DFT results

LDA gives the (100) surface plane of orthorhombic Cu2Y3 [Cmmm] (6.6 Å thin film) a workfunction of 3.36 eV.
HSE06 gives BaLaSi2 [Cmcm] an E_form of -0.66 eV per atom.
r²SCAN predicts that Cu incorporated on the Fe sublattice in tetragonal iron diindium tetraselenide [I-4] (1 of 5 replaced) has a theoretical max. energy gap near E_F of 0.306 eV and a theoretical electronic gap between occupied and empty levels of 0.000 eV.
PBEsol gives the (010) surface plane of monoclinic CuGaV2 [P2_1/m] (6.2 Å thin film) a surface energy of 2.19 J m⁻².
r2SCANh predicts that monoclinic CuNaRbSb [P2_1/m] has a theoretical band gap of 0.95 eV.
r²SCAN gives a neutral vacancy on the Sc sublattice (14-fold site) in orthorhombic Ge2Sc5Te2 [Cmce] (36-atom host supercell) a mean density of states in a window of roughly ±0.4 eV centred on E_F of 0.731 states/eV per atom.
PBEsol predicts that As incorporated on the Se sublattice in tetragonal Al2CuSe4 [I-42m] (1 of 20 replaced) has a mean density of states in a window of roughly ±0.4 eV centred on E_F of 0.428 states/eV per atom.
LDA predicts that Cl incorporated on the I sublattice (1-fold site) in rhombohedral AgI3Tl2 [R-3] (1 of 18 replaced) (remark: doubtful: it includes the strain energy of another functional's geometry) has a substitution energy E_sub of -0.23 eV.
r²SCAN gives the (11-20) surface plane of rhombohedral BaCuIrRh [R3m] (6.5 Å thin film) (remark: doubtful) a workfunction of 3.39 eV.
EAM (force field) predicts that tetragonal TaW6 [I4/mmm] has a softest optical mode frequency at q = 0 (negative if unstable) of 79.85 1/cm.
LDA predicts that Hg incorporated on the Ga sublattice in rhombohedral gallium monosulfide [R-3m] (1 of 14 replaced) (remark: doubtful: it includes the strain energy of another functional's geometry) has a substitution energy E_sub of 1.53 eV.
HSE06@PBE predicts that monoclinic CdMg4Te6Zn [Cm] has a theoretical band gap of 2.56 eV.
HSE06 predicts that Bi incorporated on the Sb sublattice (site 1 of 4) in monoclinic Al6AsNSb4 [C2] (1 of 16 replaced) has a substitution energy E_sub of 0.71 eV.
BEEF-vdW gives the (110) surface of TiMnRhGe [F-43m] (6.3 Å film) a net magnetic moment μ of 0.46 μB per atom.
MACE-MPA-0 (machine-learned potential) predicts that Zn incorporated on the Co sublattice (9-fold site) in trigonal AlCoHf [P31m] (1 of 9 replaced) has a substitution energy E_sub of 0.45 eV.
HSE06+D3(BJ) predicts that monoclinic InSSbTe2 [Cm] (remark: doubtful: the cell and its end members may not have kept one structure) has a mixing energy relative to InSbS3 and InSbTe3 in the P3m1 structure of 36.05 meV/atom.
r2SCAN+D3(BJ)-ATM predicts that monoclinic MoS5SeTa2 [Cm] has a mean density of states in a window of roughly ±0.4 eV centred on E_F of 0.552 states/eV per atom.
HSE06 predicts that Cd incorporated on the La sublattice (site 2 of 2) in triclinic La2O9W2 (1 of 4 replaced) (remark: doubtful: it includes the strain energy of another functional's geometry) has a substitution energy E_sub of 9.45 eV.
WC gives S incorporated on the Te sublattice (5-fold site) in a sheet of InSbTe2 (1 of 16 replaced) (remark: doubtful) a workfunction of 4.04 eV.
SevenNet-l3i5 (machine-learned potential) predicts that monoclinic AgP3Si2 [Cm] has an incompressibility of 70 GPa.
PBEsol+DMFT predicts that rhombohedral NiO8Pt3 [R-3m] has a maximum dynamically screened moment of a d shell in the paramagnetic state of 0.244 μB and a largest equal-time local magnetic moment of any d shell of 1.242 μB.
r²SCAN predicts that the (11-20) surface plane of rhombohedral Pb4S2Se3Sn [R-3m] (6.4 Å thin film) has a surface energy of 0.53 J m⁻².
SCAN+rVV10 predicts that Sn substituting for Al in Ca5Ag2Al [Fmmm] (1 in 4) (remark: doubtful: it includes the strain energy of another functional's geometry) has a substitution energy E_sub of -1.44 eV.
mTASK predicts that rhombohedral Cu2MgSe2 [R-3m] has a theoretical E_g^dir of 1.574 eV.
PBEsol gives a neutral vacancy on the Ge sublattice (site 1 of 3) in monoclinic Ge5Se6 [C2/m] (33-site supercell, μ_Ge at the Ge-rich limit) a defect formation enthalpy ΔH_f of 1.08 eV.
vdW-DF3-opt1 predicts that tetragonal ordered Sr1.5Ca0.5Zn [P4/mmm] has a mean density of states in a window of roughly ±0.2 eV centred on E_F of 0.857 states/eV per atom.
r²SCAN predicts that the (010) surface plane of monoclinic BBr3Cl2Sc4 [C2/m] (5.4 Å thin film) has a surface energy of 0.96 J m⁻².
HISS+SOC gives the (010) surface plane of monoclinic La2MgO6Zr [P2_1/c] (8.6 Å thin film) a theoretical E_g^dir of 5.372 eV.
PBEsol gives the (10-10) surface plane of hexagonal Ge2In3La3Ni [P-62m] (12.9 Å thin film) a surface energy of 0.96 J m⁻².
HSE06 gives a (100)-oriented film of GePtSi2Zr2 (thickness t ≈ 8 Å (ordered-cell indices), Ta substitution at the outermost Ge sites) a workfunction of 4.13 eV.
revTPSS gives tetragonal ordered Sn0.25Ge0.25Si0.5C [I-4] (remark: doubtful: it includes the strain energy of another functional's geometry) an E_form of 0.09 eV per atom.
r²SCAN predicts that the (010) surface plane of orthorhombic CHf4N [Cmmm] (7.5 Å thin film) has an average nearest-neighbor distance of 2.219 angstrom, a separation of the film's two opposite outermost atomic planes of 6.608 angstrom and a shortest nearest-neighbor distance of 2.180 angstrom.